Simulation summary

Crystal & Space group & Functional & Tuned short-range Fock exchange fraction α [%] & WF spread Ω for the orbital used to tune the hybrid [Å²] \\
\hline
BaAu2O4 & I41/a & an optimally tuned hybrid (PBE-based) & 18.9 & 1.23 \\
LiNbO3-type zinc metastannate & - & an optimally tuned hybrid (PBE-based) & 24.4 & 0.97 \\
mercuric fluoride (HgF2) & P42/mnm & an optimally tuned hybrid (PBE-based) & 34.8 & 0.56 \\
Li4CdGe2Te2Se5 & Cc & an optimally tuned hybrid (PBE-based) & 35.7 & 2.86 \\
hafnium(IV) nitride (Hf3N4) & Cmcm & an optimally tuned hybrid (PBE-based) & 16.3 & 1.89 \\
Nb9O21(PO4) & I-4 & an optimally tuned hybrid (PBE-based) & 20.0 & 1.28 \\
GaGeTe & R-3m & an optimally tuned hybrid (PBE-based) & 25.7 & 2.48 \\
Sr2B5O9(OH)·H2O & P1 & an optimally tuned hybrid (PBE-based) & 39.5 & 0.96 \\
BaH2S4 & P21 & an optimally tuned hybrid (PBE-based) & 29.9 & 2.27 \\
Lu2GeO5 & C2/c & an optimally tuned hybrid (PBE-based) & 29.5 & 1.19 \\
NaCa3AlAs2Se2 & P2/m & an optimally tuned hybrid (PBE-based) & 30.8 & 3.15 \\
GaAl5O9 & P3c1 & an optimally tuned hybrid (PBE-based) & 34.1 & 0.84 \\
La3SbTe3 & P213 & an optimally tuned hybrid (PBE-based) & 16.0 & 5.07 \\
indium germanate (In2Ge2O7) & P21/c & an optimally tuned hybrid (PBE-based) & 27.1 & 0.96 \\
Ba8Sb5I & I-4 & an optimally tuned hybrid (PBE-based) & 26.2 & 4.81 \\
PbCd7Be8Te16 & P-4 & an optimally tuned hybrid (PBE-based) & 30.6 & 4.71 \\
ordered MgHf0.5Ti0.5N2 & C2 & an optimally tuned hybrid (PBE-based) & 17.5 & 1.71 \\
ordered GeSe0.5S1.5 & P42/nmc & an optimally tuned hybrid (PBE-based) & 31.2 & 2.28 \\
BiGeTe3 & C2/m & an optimally tuned hybrid (PBE-based) & 23.3 & 4.69 \\
Li3TaO4 & Pmn21 & an optimally tuned hybrid (PBE-based) & 29.9 & 1.00 \\
BaSrCaH4Cl2 & P4/nmm & an optimally tuned hybrid (PBE-based) & 39.4 & 2.46 \\
bismuthinite (bismuth sulfide) & - & an optimally tuned hybrid (PBE-based) & 19.4 & 3.12 \\
AcInO3 & Pnma & an optimally tuned hybrid (PBE-based) & 23.3 & 1.51 \\
OsSi2P4 & Pc & an optimally tuned hybrid (PBE-based) & 9.3 & 2.40 \\
Ba3In4O9 & R32 & an optimally tuned hybrid (PBE-based) & 23.4 & 1.64 \\
BeTi(AsO4)2 & I-4 & an optimally tuned hybrid (PBE-based) & 33.3 & 1.50 \\
CsAlSi4Te10 & I-4 & an optimally tuned hybrid (PBE-based) & 31.3 & 2.78 \\
zinc oxide (ZnO) & Pm-3n & an optimally tuned hybrid (PBE-based) & 27.8 & 0.99 \\
Cu6SnSi2S9 & Cc & an optimally tuned hybrid (PBE-based) & 25.1 & 3.50 \\
germanium diselenide (GeSe2) & P42/nmc & an optimally tuned hybrid (PBE-based) & 29.7 & 2.26 \\
Sr3Al(BO3)3 & R-3 & an optimally tuned hybrid (PBE-based) & 32.9 & 2.75 \\
NaCdAlP2 & P2/m & an optimally tuned hybrid (PBE-based) & 22.1 & 3.68 \\